Calculated properties

When Y2RhPt5 (Pbam) is calculated with r²SCAN, the DOS near E_F (about ±0.4 eV) is 0.749 states/eV per atom.
We ran MS-PBEl on Sr8Bi3SbO2 (Amm2) and found that its electron band mass is 0.22 m_0.
When Cs3Li3Fe3AsS5 (P1) (long dopant–dopant distance) is calculated with r²SCAN, the cell length a is 8.153 angstrom, the cell length b is 9.667 angstrom, the c is 9.744 angstrom and the d_min(As–As) is 5.615 angstrom.
We ran HSE12+SOC on the (100) face of Hf2IrSi2 (Immm) (3.8 Å thin film) and found that its work function is 4.33 eV.
When the Cu(Ni)^× defect (next to 2 Cu and 10 Ni) in Ni8Cu (I4/mmm) (27-atom supercell) is calculated with PBEsol, the DOS near E_F (about ±0.4 eV) is 1.497 states/eV per atom, the spin polarization ratio near the Fermi energy is -56.98 %, the net spin magnetization integrated over the cell is 12.54 μB and the highest spin moment of any atom is 0.590 μB.
We ran r²SCAN on the Sn(Ni)^× defect in NiSn2 (Fm-3m) (24-atom cell, Sn-rich growth conditions) (remark: doubtful) and found that its formation enthalpy is 2.65 eV.
When the (100) face of La5Se4S (I4/mmm) (4.2 Å thin film) is calculated with HSE06, the computed band-gap energy is 0.00 eV.
When a sheet of HfSeTe (Pm) (1 layer) is calculated with r²SCAN+D3(BJ) (remark: doubtful: the gap is so narrow that the bands may be crossed or inverted), the computed minimum vertical band gap is 0.094 eV.
When the Mn(Zn) defect (site 3 of 4) in MgZn2O3 (Amm2) (1-in-8 replacement) is calculated with SOGGA11-X, the computed HOMO-LUMO gap is 3.939 eV, the net spin magnetization integrated over the cell is 5 μB and the highest spin moment of any atom is 4.548 μB.
We ran MS0 on the Ti(W) defect (next to 6 V and 2 W) in V3W5 (Im-3m) (1-in-20 replacement) and found that its DOS near E_F (about ±0.4 eV) is 0.755 states/eV per atom.
We ran HSEsol+SOC on the (010) face of Cs3IrF6 (C2/m) (6.4 Å thin film) and found that its CBM depth below vacuum is 1.11 eV.
When the (110) surface of PuSb2 (Cmce) (8.6 Å film) is calculated with rVV10 (remark: doubtful: it includes the strain energy of another functional's geometry), the surface energy σ is 0.66 J/m².
When the (100) face of LaGaAl3 (I4mm) (4.3 Å thin film) is calculated with HSE06 (remark: doubtful), the DOS near E_F (about ±0.2 eV) is 0.526 states/eV per atom.
When Cu4MnSe4 (I-42m) is calculated with optPBE-vdW, the magnetization M is 0.33 μB per atom.
When the I(Br) defect in a sheet of NbS2Br2 (1-in-12 replacement) is calculated with WC, the IP is 5.58 eV.
We ran optB88-vdW on the Bi(Se) defect (site 3 of 6) in NbWMoSe6 (Cm) (1-in-18 replacement) and found that its DOS near E_F (about ±0.4 eV) is 0.381 states/eV per atom.
When the Hf(Ti) defect in Heusler TiNi2Sn (1-in-8 replacement) is calculated with PBEsol, the DOS near E_F (about ±0.4 eV) is 0.646 states/eV per atom.
We ran r²SCAN on the Cl(S) defect (next to 2 Cd and 2 Zn) in Cd3Zn3S2Se4 (Pm) (1-in-4 replacement) and found that its substitution energy is 1.12 eV.
When a (110)-cut slab of HfPdCu (approximately 7 Å thick, with Mn on the outermost Cu sites) is calculated with r²SCAN, the work function is 4.47 eV.
When TiTaNbRh (P4mm) is calculated with PET-OMat-S (machine-learned potential), the B_0 is 179 GPa.
We ran HISS+SOC on AuGaTe2 (I-42d) and found that its computed widest gap in the density of states around E_F is 0.305 eV and its computed HOMO-LUMO gap is 0.305 eV.
When Co2B (dicobalt boride) (I4/mmm) is calculated with r²SCAN, the crystal density is 7.631 g/cc, the avg. NN distance r_NN is 2.087 angstrom and the mean B–neighbor distance (6 nearest neighbors) is 2.087 angstrom. In the lab, Co2B (I4/mcm) shows a density of 8.1 g/cm³.
When the Pd(La)^× defect in La2RuPd (Fm-3m) (32-atom supercell, referenced to the pure elements) is calculated with TM (remark: doubtful: it includes the strain energy of another functional's geometry), the formation enthalpy is 1.91 eV.
When the Va(In)^× defect (site 1 of 3) in In6P5As (C2) (36-atom supercell, referenced to the pure elements) is calculated with LDA (remark: doubtful), the formation enthalpy is 4.07 eV.